Simulation summary

tetragonal ScSbO4 (I4_1/a, No. 88) was studied in DFT-HSE06, where its average volume per atom equals 11.1 A^3/atom.

tetragonal Zr5Pt3 (P-4m2, No. 115) was studied in DFT-r2SCAN, where its volumetric mass density equals 11.31 g/cm^3, its mean nearest-neighbour (NN) spacing equals 2.733 Å, its lattice parameter along the a axis equals 5.341 Å, its lattice parameter c equals 5.357 Å and its mean first-shell distance ⟨R⟩ for the Zr site equals 2.743 Å.